Computed values

Task: estimate the r2SCAN result for the Zr_Cu-H_i pair in Cu (space group Fm-3m, no. 225) (2.07 Å pair in a 108-site cell, 4 host atoms common to both first shells, H–Cu coordination number 5).
Answer: minimum H-Cu distance 1.70 Å